Computed values

* KSiSb (P63mc, No. 186): r2SCAN net magnetic moment μ 0.00 μB/atom